Calculated properties

At the RPBE//r²SCAN+rVV10 level, the reaction Hf(NEtMe)4 → Hf(NEtMe)3* + NEtMe* (dissociative adsorption) on clean Si(100)-p(2×2) with buckled dimers (1.18 nm² supercell) (remark: not checked against measurements) shows an adsorption energy of the reactant before it reacts (negative values mean binding) of -1.06 eV and an energy of reaction from isolated reactants to product, at the best site identified of -1.25 eV.
According to PBEsol ΔSCF on r²SCAN geometries, Ta on In's site in bixbyite In2O3 (Ia-3) (charge +2, on the In site with 6 O at 2.13 to 2.23 Å, atom: In with 6 O at 2.15 to 2.31 Å, 3.4 Å from the defect) (remark: such values missed their lab check, which had only other elements) has an In 3d binding energy shift with respect to the corresponding site in the pristine bulk of 0.80 eV and an In 3d binding energy minus its site-averaged value in the defect-free lattice of 0.77 eV.
At the B3LYP-D4/C-PCM level, the intermediate in the aqueous cleavage of the Sc-N bond of Sc(OH)2(H2O)-NHSc(OH)2(H2O) (a cluster model of ScN) by F⁻ (3 further explicit waters, etchant at 1 mol/L, a path on which the metal first binds the new group; at this point: with the bond whole and a new group other than water on the metal) shows a Sc-N bond distance (bond to the leaving group) of 2.278 angstrom, a d(Sc–F) of the new bond of 1.992 angstrom and an entering group–reaction centre–leaving group bond angle of 171 °.
According to r2SCAN, polar orthorhombic (Pca21) HfO2 with Pb on 9.38% of the cation sites and compensating vacancies on 4.69% of the O sites (stress-free, one quasi-random Hf29Pb3O61 cell) has a mean static dielectric constant at fixed strain of 23.9, a clamped static relative permittivity along a (long axis) of 21.4, a static relative permittivity ε_r along the b axis at constant strain of 23.5 and an ε_33^S (static, polar axis c) of 26.7.
At the r²SCAN+rVV10 level, a vacuum-separated Hf0.5Zr0.5O2 (100) slab containing 6 cation planes and constructed from the antipolar orthorhombic structure (space group Pbca) (Miller indices referred to a 10.0 × 5.2 × 5.1 Å cell, alternating Hf and Zr planes, 2 H2O adsorbed per 27 Å² cell on each surface) (remark: not checked against measurements) shows an average bond distance in metal layer 1 counting inward from the surface (mean of top and bottom) of 2.128 angstrom, an average bond distance in metal layer 2 counting inward from the surface (mean of top and bottom) of 2.142 angstrom and an average bond distance in metal layer 3 counting inward from the surface (mean of top and bottom) of 2.141 angstrom.
According to binary-encounter-Bethe (BEB) theory on Hartree-Fock orbitals with an ωB97M-V threshold, gaseous ScI (name: scandium monoiodide) (remark: not checked against measurements; Hartree-Fock's electronic state may differ from DFT's; a ground state's spin is unsure) has a Maxwellian-averaged ionization rate coefficient at an electron temperature of 2 eV of 2e-15 m³/s, a Maxwellian-averaged ionization rate coefficient at an electron temperature of 3 eV of 9e-15 m³/s, a Maxwellian-averaged ionization rate coefficient at an electron temperature of 5 eV of 3.6e-14 m³/s and a Maxwellian-averaged ionization rate coefficient at an electron temperature of 10 eV of 1.2e-13 m³/s.
According to r²SCAN with HSE06 band edges + a polaron self-interaction correction, a Sr-on-Y substitution (Sr(Y)) in cubic yttrium oxide (8a site, 6-fold coordinated by O, average neighbour distance 2.28 Å, at the chemical potentials giving the lowest formation energy, μ_Sr = -4.89 eV and μ_Y = -8.04 eV referenced to the elements) (remark: not checked against measurements) has a charge-state 0 formation energy (E_F at the VB maximum) of 1.71 eV.
At the ωB97M-V//ωB97X-D3(BJ) level, gaseous GaH2(C2H4) (name: (ethylene)dihydridogallium) (remark: not checked against measurements) shows an adiabatic IE of 6.51 eV.
According to LDA, scandium-doped wurtzite GaN (16.7% of cation sites) ((0001) layer under equibiaxial strain of +1%, one Ga40Sc8N48 special quasi-random cell, domain-wall-free polarity inversion through the h-BN-like layered structure) (remark: the same calculation in r2SCAN+rVV10 missed its lab check; real films switch at far lower fields) has an ideal coercive field from the steepest point of the switching energy profile, forward of 31.2 MV/cm and an E_c,int from the path's maximum slope, backward direction of 31.4 MV/cm.
At the HSE06 level, substitutional N at the O site in amorphous InGaZnO4 (E_F at CBM, vs. ½N2 and ½O2, original O-site coordination: 1 Ga (2.02 Å) + 3 In (2.11, 2.16, 2.29 Å)) (remark: a learned potential made the glass; not checked against measurements, and a related check on crystals missed; a single hole may be bound too weakly; one site in one model) shows an E^f (q = 0) of 5.12 eV.
At the r²SCAN+rVV10 level, MgO in the rock-salt structure with Be occupying 2 of the 16 Mg sites in the cell (lowest arrangement found, stress-free, space group Cc) (remark: not checked against measurements) shows an average bond length at the Mg sites of 2.084 angstrom, a length of the shortest bond to any magnesium atom of 1.977 angstrom, an effective number of nearest neighbors around Mg of 5.9, a largest magnesium shift from the ideal position of 0.13 angstrom, an average bond length at the Be sites of 1.623 angstrom and a length of the shortest bond to any beryllium atom of 1.580 angstrom.
At the LAK + Boltzmann transport with a constant relaxation time level, MgGa2 intermetallic (Pbam) (after r2SCAN structural relaxation, unit cell with c < a < b) (remark: the same calculation in r2SCAN missed its lab check on Hall coefficients for a constant mean free path; so anisotropic that a polycrystal's value can lie far from the mean) shows an ordinary Hall coefficient for B ∥ a and ω_cτ ≪ 1 at 295 K (R_H < 0 for electrons) of 1.42 ×10⁻¹⁰ m³/C, a low-field ordinary Hall constant at 295 K for a field applied along the b direction (positive if hole-like) of -0.005 ×10⁻¹⁰ m³/C, an initial slope dρ_H/dB of the ordinary Hall resistivity at 295 K for B ∥ c (negative if electron-like) of 8.09 ×10⁻¹⁰ m³/C and a direction-averaged initial slope dρ_H/dB of the ordinary Hall resistivity at 295 K (negative if electron-like) of 3.17 ×10⁻¹⁰ m³/C.
At the rev-vdW-DF2 level, a stack of α-In2Se3-type In2S3 (fourfold side down), α-In2Se3-type In2S3 (fourfold side down) and α-In2Se3-type In2S3 (fourfold side up) (bottom to top) in AbBcA BaAcB AcBbA stacking (sites lettered from the bottom, anions in capitals) (remark: not checked against measurements; rough, as the gap is nearly or fully closed) shows an absolute VBM position (referenced to the vacuum above) of -5.558 eV and a conduction band edge with respect to the vacuum level above the slab of -5.647 eV.
According to PBEsol, O-deficient, Sb-doped monoclinic ZrO2 (P21/c), 12.5% of cation sites holding Sb and 3.12% of O sites empty for charge neutrality (zero pressure, one Zr28Sb4O62 SQS) has a mean static dielectric constant at fixed strain of 23.4, a lowest principal static κ at fixed strain of 19.3, an intermediate principal component of the static permittivity tensor (clamped) of 23.8 and an ε_max^S (static, largest principal value) of 27.2.
At the r²SCAN + T-matrix and Boltzmann transport level, a La-on-Hf substitution (La(Hf)) in monoclinic hafnium oxide (charge state -1, free-carrier scattering neglected, directionally averaged) (remark: this method missed its lab check on dopants that give free carriers; the defect's scattering is probably a little low; the host's anharmonic force constants fit less well than usual) shows a defect concentration at which κ_latt(300 K) is 10% below its defect-free value of 5.1e+19 cm⁻³ and a defect concentration at which κ_latt(300 K) is 50% below its defect-free value of 7.8e+20 cm⁻³.
At the LC-ωPBE-D3(BJ)/SMD//B3LYP-D4 with no outer waters level, NbO(OH)3(H2O)2 + C6H8O7 = Nb(C6H6O7)(OH)3 + 3 H2O (aqueous) (ligand, in any protonation state: citrate) (remark: not checked against measurements, and ωB97M-V/SMD's mean absolute error on binding constants is 8.1 log units) shows a log_10 K (25 °C) of 10.4.
According to HISS, an As vacancy near the interface of Al2O3 on cation-terminated In0.5Ga0.5As(001) (7.9 Å into the In0.5Ga0.5As from interface 2, the lower cation-terminated (001) face of In0.5Ga0.5As against Al2O3, at a site bonded to 2 Ga + 2 In) (remark: one site in one model; one charge is only metastable; the same calculation in HSE06 missed its lab check) has a +3/+1 trap level above the In0.5Ga0.5As valence band edge of -0.15 eV, a +2/+1 trap level above the In0.5Ga0.5As valence band edge of -0.42 eV, a +1/0 trap level above the In0.5Ga0.5As valence band edge of 0.99 eV, a +1/-1 trap level above the In0.5Ga0.5As valence band edge of 0.95 eV and a 0/-1 trap level above the In0.5Ga0.5As valence band edge of 0.90 eV.
At the HSE06 on r²SCAN+rVV10 geometries level, layered hexagonal (held flat) AlN with In on 8.33% of the cation sites (clamped to the wurtzite phase's (0001) plane at -2% biaxial strain, one quasi-random Al44In4N48 cell) (remark: not checked against measurements) shows a ΔE relative to the wurtzite film of 633.9 meV per formula unit.
According to rev-vdW-DF2, SiF/PtSi(011), Si-terminated (axes b < a < c) (supercell area of 1.58 nm²) (remark: not checked against measurements; the surface itself rearranges) has an integral formation energy per adsorbate at 10.8 nm⁻² coverage, vs. HF(g), SiH4(g) and H2(g) of -1.38 eV.
At the HSE06-D3(BJ)//r²SCAN+rVV10 level, tetrakis(dimethylamido)zirconium adsorbed on hydroxylated monoclinic ZrO2(-111) with 4.5 bridging OH nm⁻² (surface cell area 1.33 nm²) (remark: not checked against measurements; includes a rearrangement of the surface) shows a molecular E_ads, negative for exothermic adsorption of -3.25 eV.
According to B3LYP-D4/C-PCM with no outer waters, the aqueous species Ru(C4H13N3)(H2O)3³⁺ (octahedral, doublet, ligand bound by 3 amine N; ligand, in any protonation state: diethylenetriamine) has a ruthenium–amine nitrogen bond length of 2.069 angstrom and a r(Ru–O_water) of 2.113 angstrom.
According to HSE06 (partly with r²SCAN force constants) + T-matrix and Boltzmann transport, H on P's site in zinc-blende InP (F-43m) (charge +2, H relaxed off the site, no free-carrier scattering, 1e20 defects/cm³) (remark: the same calculation in r2SCAN missed its lab check on dopants that give free carriers; the defect's scattering is probably a little low) has a phonon thermal conductivity at 200 K of 21.9 W/(m K), a phonon thermal conductivity at 400 K of 13.4 W/(m K) and a phonon thermal conductivity at 600 K of 9.85 W/(m K).
According to a mean-field microkinetic model on RPBE//rev-vdW-DF2 (worse than guessing on published processes), thermal AB-cycle ALD of NiSi2 (A = Ni(CO)4, B = SiH2I2) on Si-terminated NiSi2(111) (doses: 10 Pa for 2 s then 100 Pa for 10 s, with 5 s purges) (remark: this model missed its lab check; growth from the precursor alone may be false; the model has no sink for the precursor's carbon, so any that stays limits growth; saturation is unsure, as dense layers rebuild the surface; no growth of NiSi2; that may be false, as this functional puts deposition too far uphill) has a net Ni growth per cycle at 100 °C of 0.00 atoms/nm², a net Si growth per cycle at 100 °C of 0.00 atoms/nm², a net Ni growth per cycle at 200 °C of 0.00 atoms/nm², a net Si growth per cycle at 200 °C of 0.00 atoms/nm², a net Ni growth per cycle at 300 °C of 0.00 atoms/nm² and a net Si growth per cycle at 300 °C of 0.00 atoms/nm².
At the rev-vdW-DF2 level, the band of the bend of OH bonded to two Al (the 3rd highest in wavenumber of 4 such; 2 modes per cell) at the reacting site before the step O-H* + O-MoF5* → (O)2MoF4* + HF (earlier: MoF6 binds at O-H and loses F as HF) on (0001)-oriented α-Al2O3 with a hydroxylated surface (15.3 bridging OH sites/nm²) (1.4 nm² surface cell) (remark: not checked against measurements; less sure, as it couples to atoms that were held) shows a surface-normal component of the infrared intensity per cell of 13 km/mol.